Computed values

C-site Ge (site 1 of 2) in ZnSrC2N4 (P2_1/m, no. 11) (sublattice concentration 1/8) was studied in r2SCAN, where its substitution energy equals 3.27 eV.
Ge substituting for Al (site 1 of 3) in TiAl5 (C2/m) (1 in 30) was studied in r2SCAN, where its substitution energy equals 0.26 eV.
Within LDA, Zr-site W in dizirconium silicide (I4/mcm, no. 140) (sublattice concentration 1/16) (remark: doubtful: it includes the strain energy of another functional's geometry) is found to have a substitution energy of 0.96 eV.
Pd-site Zn in Pd2P (Fm-3m, no. 225) (sublattice concentration 1/16) was studied in HSE06 (remark: doubtful), where its substitution energy equals 0.52 eV.
Re substituting for Si in stishovite (SiO2) (P42/mnm) (1 in 16) was studied in LDA (remark: doubtful: it includes the strain energy of another functional's geometry), where its substitution energy equals 6.79 eV.
Within r²SCAN+D3(BJ)-ATM, Au-site In in ZnCu2Au (I4/mmm, no. 139) (sublattice concentration 1/8) (remark: doubtful) is found to have a substitution energy of 0.60 eV.
Within PBEsol, Si-site Bi in PdCo2Si2 (P4/mbm, no. 127) (sublattice concentration 1/12) is found to have a substitution energy of 3.83 eV.
Te-site Cl (site 3 of 3) in GeBi4STe6 (P-3m1, no. 164) (sublattice concentration 1/18) was studied in LDA, where its substitution energy equals -0.49 eV.
Pt-site Au in Pt2Nb (Immm, no. 71) (sublattice concentration 1/18) was studied in SevenNet-l3i5 (machine-learned potential), where its substitution energy equals 0.79 eV.
Ti-site Hf (site 2 of 3) in Ni6Ti5Mg (C2/m, no. 12) (sublattice concentration 1/10) was studied in rVV10 (remark: doubtful: it includes the strain energy of another functional's geometry), where its substitution energy equals 0.02 eV.
Within HSE06, Cu-site In (4-fold site) in Cu4O3 (I4_1/amd, no. 141) (sublattice concentration 1/16) (remark: doubtful: the cell isn't fully relaxed) is found to have a substitution energy of 0.31 eV.
Within r2SCAN, Fe substituting for In in InTe (Fm-3m) (1 in 16) (remark: doubtful: the run may have ended in a false, metastable or unconverged electronic or spin state) is found to have a substitution energy of 1.27 eV.
Within PBEsol, Ge-site Sn (4-fold site) in GaAu4La2Ge3 (C222, no. 21) (sublattice concentration 1/9) is found to have a substitution energy of 0.01 eV.
Hf substituting for Ti (next to 2 Al and 10 Ti) in Ti8Al (I4/mmm) (1 in 24) was studied in PBEsol, where its substitution energy equals 0.16 eV.
Ag-site Pb in chalcopyrite silver aluminum disulfide (I-42d, no. 122) (sublattice concentration 1/8) was studied in r²SCAN+SOC (remark: doubtful: it includes the strain energy of another functional's geometry), where its substitution energy equals 1.94 eV.
Within PBEsol, Li substituting for Ag (next to 8 Ag and 4 Au) in Au2Ag3 (I4/mmm) (1 in 15) is found to have a substitution energy of -0.78 eV.
Co-site Pt in SnCo2Mn (Fm-3m, no. 225) (sublattice concentration 1/16) was studied in r2SCAN, where its substitution energy equals -1.03 eV.
Al-site Sb (6-fold site) in Al3Cu2 (P-3m1, no. 164) (sublattice concentration 1/18) was studied in r2SCAN (remark: doubtful), where its substitution energy equals 1.92 eV.
Ge-site Si (site 1 of 2) in TiZrGe2O8 (P2, no. 3) (sublattice concentration 1/4) was studied in HSE06 (remark: doubtful: it includes the strain energy of another functional's geometry), where its substitution energy equals -2.98 eV.
Rh-site Ag in PtRh3Ca2 (R-3m, no. 166) (sublattice concentration 1/12) was studied in LDA (remark: doubtful: it includes the strain energy of another functional's geometry), where its substitution energy equals 0.06 eV.
Within PBEsol, Sn-site Pb in Bi2SnGa2 (I4/mmm, no. 139) (sublattice concentration 1/5) is found to have a substitution energy of 0.05 eV.
In-site Ag in w-indium(III) nitride (sublattice concentration 1/18) was studied in mBEEF (remark: doubtful: it includes the strain energy of another functional's geometry), where its substitution energy equals 4.27 eV.
Within HSE06, Mg substituting for In in HfAu2In (Fm-3m) (1 in 8) (remark: doubtful) is found to have a substitution energy of -0.94 eV.
Ge-site Sb (site 2 of 8) in Ni5Co3Ge8 (Pm, no. 6) (sublattice concentration 1/16) was studied in PET-OMAD-S (machine-learned potential), where its substitution energy equals 0.47 eV.